Computed values

## MgPtIn (No. 216)
PBEsol results
C44: 23.20 GPa
Poisson's ratio (Hill): 0.381
v_L (polycrystal): 3.758 km s⁻¹
v_t (polycrystal): 1.650 km s⁻¹
Debye temperature (elastic): 201.8 K

## TaAu5 (Cmmm)
MACE-MPA-0 (machine-learned potential) results
remark: doubtful: it relaxed to a cell whose proportions differ from the given one's by over 8%
lowest q = 0 optical phonon frequency ν_opt (minus sign if imaginary): 34.97 cm⁻¹

## Sc6AsP2S3 (C2/m)
TPSS results
remark: doubtful: it includes the strain energy of another functional's geometry
formation energy: -1.8 eV/atom

## barium trisulfide (No. 41)
r²SCAN results
a: 7.043 Å
lattice parameter b: 8.633 Å
unit-cell edge length c: 7.530 Å
theoretical density: 3.387 g/cm^3
average nearest-neighbor distance ⟨d_NN⟩: 2.343 Å
mean nearest-neighbor distance d_NN(S): 2.078 Å
measured: BaS3 (P-421m): density = 3.94 g/cm³ (single crystal, X-ray density, X-ray diffraction)

## BaAu2SnS4 (No. 23)
rSCAN results
direction-averaged hole mass m_h (harmonic mean): 0.593 m_0

## ordered Ga0.2Al0.8As (No. 82)
MACE-MPA-0 (machine-learned potential) results
formation energy: -0.5 eV/atom

## spinel zinc gallate
PBEsol results
formation energy: -1.9 eV/atom

## InGaSe2Te (No. 8), biaxial ε_∥ = -0.75%, (001) plane
optPBE-vdW results
lowest q = 0 optical phonon frequency ν_opt (minus sign if imaginary): 11.55 cm⁻¹

## MgVI4 (R-3m), +2.4% uniaxial strain along [11-20]
PBEsol+DMFT results
calculated band gap E_g: 2.6 eV

## Ge2Si2C (No. 160)
LDA results
cell volume per atom: 16 Å³ per atom

## K2LaYO4 (No. 10), [010], [001] shear strain component = +1.12%
r²SCAN results
remark: without LO-TO splitting
top zone-centre optical mode: 487 cm⁻¹

## Ta2Nb3C2N3 (No. 187)
PBEsol results
density of states N(E) averaged over approximately E_F ± 0.2 eV: 0.424 states/eV per atom
VRH shear modulus G: 196.9 GPa
VRH-averaged elastic modulus E: 491.0 GPa
C11: 578.2 GPa
C12: 207.3 GPa
C13: 132.1 GPa

## La2NiP2 (No. 139), biaxial ε_∥ = +3%, (100) plane
PBEsol results
remark: without LO-TO splitting
top zone-centre optical mode: 392 cm⁻¹

## ordered CuGaSe1.5Te0.5 (No. 5)
LDA results
remark: doubtful: it includes the strain energy of another functional's geometry
formation energy: -0.4 eV/atom

## AgCr4NiSe8 (No. 216)
PBEsol results
remark: doubtful
formation energy: -0.4 eV/atom

## Ta2TiB6 (No. 191)
SevenNet-0 (machine-learned potential) results
cell volume per atom: 9 Å³ per atom

## Ga4AlInAs2Sb4 (C2)
r²SCAN results
remark: doubtful: the gap is so narrow that the bands may be inverted
effective mass of electrons: 0.03 m_0

## Al2NP (No. 115)
HSE06 results
remark: doubtful: the average over energy may be far from the value at the Fermi level itself, and can even change the other way
density of states N(E) averaged over approximately E_F ± 0.2 eV: 0.056 states/eV per atom

## barium thioaluminate (No. 97)
MACE-MPA-0+D3(BJ) (machine-learned potential) results
VRH shear modulus G: 24.53 GPa
VRH-averaged elastic modulus E: 62.00 GPa
C11: 69.61 GPa
C12: 25.83 GPa
C13: 26.39 GPa
C33: 102.9 GPa

## SrGeF (No. 166)
HISS results
calculated band gap E_g: 1.3 eV

## ordered Sn0.5Ge0.2Si0.3 (No. 44), biaxial ε_∥ = -0.8%, (100) plane
LDA results
density of states N(E) averaged over approximately E_F ± 0.2 eV: 0.123 states/eV per atom
energy relative to the unstrained structure: 0.987 meV/atom
mean in-plane stress (negative in compression): -0.701 GPa

## ordered In0.2Ga0.6Al0.2N (No. 160), biaxial ε_∥ = -0.8%, (0001) plane
PET-OMat-S (machine-learned potential) results
lowest q = 0 optical phonon frequency ν_opt (minus sign if imaginary): 69.75 cm⁻¹

## ordered InSb0.5P0.5 (No. 115)
WC results
calculated band gap E_g: 0.0 eV

## W2Ru5Cu (No. 38)
PBEsol results
ρ(300 K): 29 uOhm cm